Computed values

trigonal ZrPI (space group P3m1) was studied in LDA, where its lowest optical phonon at the zone centre (negative if imaginary) equals 98.86 cm⁻¹.
Within PET-OMat-S (machine-learned potential), orthorhombic Cs3Mn2CrF12 (space group Amm2) is found to have a lowest optical phonon at the zone centre (negative if imaginary) of 33.67 cm⁻¹.
hexagonal HfZrNi2Al2 (space group P-62m) was studied in PET-OMat-S (machine-learned potential), where its lowest optical phonon at the zone centre (negative if imaginary) equals -25.99 cm⁻¹.
NaLiBa2Sb2 (space group P-62m) was studied in PET-OMat-S (machine-learned potential), where its lowest optical phonon at the zone centre (negative if imaginary) equals 51.95 cm⁻¹.
Within r2SCAN, ε-FeSi (space group P213) (-1.6% uniaxial strain along [111]) is found to have a lowest optical phonon at the zone centre (negative if imaginary) of 233.9 cm⁻¹.
trigonal HgZnTe2 (space group P3m1) (uniaxial strain ∥ [0001]: +1.5%) was studied in PBE, where its lowest optical phonon at the zone centre (negative if imaginary) equals 18.87 cm⁻¹.
Within PBEsol, Ca3CdO4 (space group Cmmm) is found to have a lowest optical phonon at the zone centre (negative if imaginary) of 108.1 cm⁻¹, a mean electronic relative permittivity of 4.290 and a long-wavelength refractive index (mean over directions) of 2.071.
tetragonal BeCdZn6S8 (space group P-42m) was studied in PBE, where its lowest optical phonon at the zone centre (negative if imaginary) equals 56.45 cm⁻¹, its mean electronic relative permittivity equals 5.886, its long-wavelength refractive index (mean over directions) equals 2.426 and its birefringence (extraordinary less ordinary index) equals -0.004.
Within PBE, RuAl2 (space group I4/mmm) (at 12 GPa) is found to have a lowest optical phonon at the zone centre (negative if imaginary) of 279.5 cm⁻¹.
Al2Cu (space group P-3m1) (+1.5% uniaxial strain along [1-100]) was studied in EAM (force field) (remark: doubtful: it relaxed to a cell whose proportions differ from the given one's by over 8%), where its lowest optical phonon at the zone centre (negative if imaginary) equals 138.6 cm⁻¹.
Within PBE, chalcopyrite AgAlSe2 (space group I-42d) (on the lattice of AgGaSe2) is found to have a lowest optical phonon at the zone centre (negative if imaginary) of 30.70 cm⁻¹.
Within PBE, trigonal CdHgS2 (space group P3m1) is found to have a lowest optical phonon at the zone centre (negative if imaginary) of 31.93 cm⁻¹.
hexagonal Ga2SeS (space group P-6m2) was studied in LDA, where its lowest optical phonon at the zone centre (negative if imaginary) equals 29.22 cm⁻¹.
Within PET-MAD-S 1.6 (machine-learned potential), tetragonal TaVCN (space group P4/mmm) is found to have a lowest optical phonon at the zone centre (negative if imaginary) of -171.0 cm⁻¹.
La2ScAlO6 (space group I4/m) was studied in PBEsol, where its lowest optical phonon at the zone centre (negative if imaginary) equals -100.5 cm⁻¹.
Within PET-OMAD-S (machine-learned potential), monoclinic ZrW2MoN4 (space group P2/m) is found to have a lowest optical phonon at the zone centre (negative if imaginary) of -180.3 cm⁻¹.
orthorhombic MgNiF4 (space group Cmmm) was studied in PBEsol, where its lowest optical phonon at the zone centre (negative if imaginary) equals 72.45 cm⁻¹.
Within PBEsol, Mg4TiSnO8 (space group F-43m) (on the lattice of Mg4SnSiO8) is found to have a lowest optical phonon at the zone centre (negative if imaginary) of 166.1 cm⁻¹, a mean electronic relative permittivity of 3.720, a long-wavelength refractive index (mean over directions) of 1.929 and a birefringence (extraordinary less ordinary index) of 0.000.
Within PBEsol, monoclinic OsRu3Sb8 (space group C2/m) is found to have a lowest optical phonon at the zone centre (negative if imaginary) of 66.54 cm⁻¹.
Within EAM (force field), tetragonal MoPt (space group P4/mmm) is found to have a lowest optical phonon at the zone centre (negative if imaginary) of 101.3 cm⁻¹.
Within GFN1-xTB (tight binding), monoclinic SiGe (space group P21/m) is found to have a lowest optical phonon at the zone centre (negative if imaginary) of 69.01 cm⁻¹.
orthorhombic CrNi2B3 (space group Amm2) was studied in MACE-MPA-0 (machine-learned potential), where its lowest optical phonon at the zone centre (negative if imaginary) equals 125.9 cm⁻¹.
Within PBEsol, Li3N (space group P6/mmm) is found to have a lowest optical phonon at the zone centre (negative if imaginary) of -96.71 cm⁻¹.
trigonal Mo2Ru2CN3 (space group P3m1) was studied in MACE-MPA-0 (machine-learned potential), where its lowest optical phonon at the zone centre (negative if imaginary) equals -50.89 cm⁻¹.
Within MACE-MPA-0 (machine-learned potential), orthorhombic Al2B2N3As (space group Amm2) is found to have a lowest optical phonon at the zone centre (negative if imaginary) of 83.39 cm⁻¹.
tetragonal TaP (tantalum phosphide) (space group I41md) (ε = -2.4% along [100], all other strain components zero) was studied in r2SCAN, where its lowest optical phonon at the zone centre (negative if imaginary) equals 144.7 cm⁻¹.
Within MACE-MPA-0 (machine-learned potential), Mg2TiGeO6 (space group R3) is found to have a lowest optical phonon at the zone centre (negative if imaginary) of 178.8 cm⁻¹.
monoclinic CsRbI8 (space group Pc) was studied in PET-MAD-S 1.6 (machine-learned potential), where its lowest optical phonon at the zone centre (negative if imaginary) equals 13.74 cm⁻¹.
Within PET-OMAD-S (machine-learned potential), hexagonal MoN (molybdenum mononitride) (space group P63/mmc) (biaxial ε∥ = -0.8%, (0001) plane) is found to have a lowest optical phonon at the zone centre (negative if imaginary) of 120.0 cm⁻¹.
Within WC, TlInS2-III (space group P63/mmc) (+2% biaxial strain in the (11-20) plane) is found to have a lowest optical phonon at the zone centre (negative if imaginary) of 31.75 cm⁻¹.
Within vdW-DF-cx, antifluorite potassium selenide (in the unit cell of K2S) is found to have a lowest optical phonon at the zone centre (negative if imaginary) of 140.0 cm⁻¹.
NiSi2 (space group Fm-3m) (+3% uniaxial strain along [001], other dimensions held) was studied in r2SCAN, where its lowest optical phonon at the zone centre (negative if imaginary) equals 294.2 cm⁻¹.